{"compound": "c-BN", "system": "-1% uniaxial strain along [001]", "method": "non-SCC DFTB (tight binding)", "elastic strain energy [meV atom⁻¹]": 1.245, "uniaxial stress (tension positive) [GPa]": -6.306}
{"compound": "MgCdS₂", "space_group": "P3m1", "system": "-1% uniaxial strain along [1-100]", "method": "CHGNet 0.3.0+D3(BJ) (machine-learned potential)", "elastic strain energy [meV atom⁻¹]": 0.181, "uniaxial stress (tension positive) [GPa]": -0.193}
{"compound": "MgGeN₂", "space_group": "R3m", "system": "+1% uniaxial strain along [0001]", "method": "rev-vdW-DF2", "elastic strain energy [meV atom⁻¹]": 1.003, "uniaxial stress (tension positive) [GPa]": 2.756}
{"compound": "Al₃As₂Sb", "space_group": "Imm2", "system": "+4.5% biaxial strain in the (010) plane", "method": "PET-OMat-S (machine-learned potential)", "elastic strain energy [meV atom⁻¹]": 39.17, "direction-averaged in-plane stress σip (positive for tension) [GPa]": 5.088}
{"compound": "Cd₄ZnSeTe₄", "space_group": "I-4m2", "system": "-0.75% biaxial strain in the (001) plane", "method": "PBEsol", "elastic strain energy [meV atom⁻¹]": 0.509, "direction-averaged in-plane stress σip (positive for tension) [GPa]": -0.346}
{"compound": "AlB₃N₄", "space_group": "P-4m2", "system": "+2.4% biaxial strain in the (001) plane", "method": "PBEsol", "elastic strain energy [meV atom⁻¹]": 15.85, "direction-averaged in-plane stress σip (positive for tension) [GPa]": 14.86}
{"compound": "In6P4SbAs", "space_group": "Cm", "system": "-3% biaxial strain in the (010) plane", "method": "r2SCAN", "elastic strain energy [meV atom⁻¹]": 19.00, "direction-averaged in-plane stress σip (positive for tension) [GPa]": -3.724}
{"compound": "B₃As₂Sb", "space_group": "Imm2", "system": "-2.4% biaxial strain in the (010) plane", "method": "PET-OMat-S (machine-learned potential)", "elastic strain energy [meV atom⁻¹]": 15.93, "direction-averaged in-plane stress σip (positive for tension) [GPa]": -7.188}
{"compound": "rutile SnO2", "space_group": "P42/mnm", "system": "+0.75% biaxial strain in the (100) plane", "method": "WC", "elastic strain energy [meV atom⁻¹]": 1.105, "direction-averaged in-plane stress σip (positive for tension) [GPa]": 1.956}
{"compound": "B₃P₂Sb", "space_group": "P3m1", "system": "+0.75% biaxial strain in the (0001) plane", "method": "r2SCAN", "elastic strain energy [meV atom⁻¹]": 1.646, "direction-averaged in-plane stress σip (positive for tension) [GPa]": 2.637}
{"compound": "CaAl₂C₂", "space_group": "P-3m1", "system": "-3.6% biaxial strain in the (0001) plane", "method": "PBEsol", "elastic strain energy [meV atom⁻¹]": 40.61, "direction-averaged in-plane stress σip (positive for tension) [GPa]": -14.94}
{"compound": "Cu2Al2SeSTe2", "space_group": "C2", "system": "+1.5% uniaxial strain along [010]", "method": "PBEsol", "elastic strain energy [meV atom⁻¹]": 0.758, "uniaxial stress (tension positive) [GPa]": 0.715}
{"compound": "HfO2", "space_group": "Pmn21", "system": "+2.25% shear strain between [100] and [010]", "method": "r2SCAN", "elastic strain energy [meV atom⁻¹]": 1.607, "shear stress component [GPa]": 2.046}
{"compound": "Pb3CdS2Se2", "space_group": "R3m", "system": "-4.5% uniaxial strain along [11-20]", "method": "PET-OMAD-S (machine-learned potential)", "elastic strain energy [meV atom⁻¹]": 8.016, "uniaxial stress (tension positive) [GPa]": -1.718}
{"compound": "β-HgS", "space_group": "F-43m", "system": "-1% uniaxial strain along [001]", "method": "SCAN", "elastic strain energy [meV atom⁻¹]": 0.181, "uniaxial stress (tension positive) [GPa]": -0.191}
{"compound": "4H-ZnS", "space_group": "P63mc", "system": "+3.6% biaxial strain in the (0001) plane, other dimensions held", "method": "PET-OMat-S (machine-learned potential)", "elastic strain energy [meV atom⁻¹]": 25.41, "direction-averaged in-plane stress σip (positive for tension) [GPa]": 5.122}